Calculated properties

In on Zn's site at the Se core of the 30° Shockley partial in ZnSe in F4̄3m (b = 1/6⟨112⟩, ξ ∥ ⟨110⟩, slip plane (111), lowest-energy core configuration found, one defect every 16.0 Å along the line) was studied in r²SCAN (remark: this method missed its lab check in Si; includes the potential of a charged line, which depends on the cell), where its Eb to the dislocation (Eb > 0 attractive), EF − E_VBM = 0.59 eV equals 0.86 eV and its Eb to the dislocation (Eb > 0 attractive), EF − E_VBM = 1.77 eV equals 0.86 eV.